Calculated properties

DFT-r2SCAN predicts that monoclinic MoRb2O4 has a band gap pressure coefficient of 24.1 meV/GPa, a theoretical change in band gap per unit volumetric strain of -0.68 eV, a theoretical derivative of the smallest direct gap with respect to ln V of -0.52 eV and a K of 28.2 GPa.
r2SCAN+rVV10 gives C10H15Cl (P-1, triclinic) a band gap pressure coefficient of 25.9 meV/GPa, a theoretical change in band gap per unit volumetric strain of -0.29 eV, a theoretical derivative of the smallest direct gap with respect to ln V of 0.54 eV and a K of 11.0 GPa.
r2SCAN+U predicts that Co3Ni2Te3O16 (Cm, monoclinic) has a band gap pressure coefficient of 12.3 meV/GPa, a theoretical change in band gap per unit volumetric strain of -1.26 eV, a theoretical derivative of the smallest direct gap with respect to ln V of -1.16 eV, a normalized volume derivative of the magnetic moment, (V/M)(dM/dV) of 0.44 and a K of 102 GPa.
DFT-r2SCAN predicts that Ca6ON2F3 (C2/m, monoclinic) has a band gap pressure coefficient of 23.7 meV/GPa, a theoretical change in band gap per unit volumetric strain of -1.62 eV, a theoretical derivative of the smallest direct gap with respect to ln V of 4.96 eV, a normalized volume derivative of the magnetic moment, (V/M)(dM/dV) of -0.03 and a K of 68.4 GPa.
DFT-r2SCAN gives α-Cs2MoO4 (Pnma) a band gap pressure coefficient of 20.1 meV/GPa, a theoretical change in band gap per unit volumetric strain of -0.44 eV, a theoretical derivative of the smallest direct gap with respect to ln V of -0.48 eV and a K of 21.7 GPa.
DFT-r2SCAN gives VRhO4 (Pnc2, orthorhombic) a band gap pressure coefficient of -15.5 meV/GPa, a theoretical change in band gap per unit volumetric strain of 3.26 eV, a theoretical derivative of the smallest direct gap with respect to ln V of 1.68 eV and a K of 211 GPa.
DFT-r2SCAN gives Mg2TaN3 (C2/m) a band gap pressure coefficient of -6.8 meV/GPa, a theoretical change in band gap per unit volumetric strain of 1.35 eV, a theoretical derivative of the smallest direct gap with respect to ln V of 0.60 eV and a K of 199 GPa.
r2SCAN+rVV10 predicts that CaHAsO4·2H2O (Cc, monoclinic) has a band gap pressure coefficient of 46.1 meV/GPa, a theoretical change in band gap per unit volumetric strain of -2.31 eV, a theoretical derivative of the smallest direct gap with respect to ln V of -2.49 eV and a K of 50.2 GPa.
DFT-r2SCAN predicts that Na17Al5O16 (Cm) has a band gap pressure coefficient of 51.0 meV/GPa, a theoretical change in band gap per unit volumetric strain of -3.39 eV, a theoretical derivative of the smallest direct gap with respect to ln V of -3.45 eV and a K of 66.4 GPa.
r2SCAN+U+rVV10 predicts that CoCs3Cl7 (P21/c, monoclinic) has a band gap pressure coefficient of 24.6 meV/GPa, a theoretical change in band gap per unit volumetric strain of -0.47 eV, a theoretical derivative of the smallest direct gap with respect to ln V of -0.73 eV, a normalized volume derivative of the magnetic moment, (V/M)(dM/dV) of 0.47 and a K of 19.2 GPa.
r2SCAN+rVV10 predicts that KDy2Cl7 (P21/c) (remark: 4f levels left out) has a band gap pressure coefficient of -55.7 meV/GPa, a theoretical change in band gap per unit volumetric strain of 0.91 eV, a theoretical derivative of the smallest direct gap with respect to ln V of 0.91 eV and a K of 16.4 GPa.
DFT-r2SCAN predicts that spinel CuFeRh4S8 (F-43m) has a band gap pressure coefficient of -8.7 meV/GPa, a theoretical change in band gap per unit volumetric strain of 1.00 eV, a theoretical derivative of the smallest direct gap with respect to ln V of 1.11 eV, a normalized volume derivative of the magnetic moment, (V/M)(dM/dV) of 0.32 and a K of 115 GPa.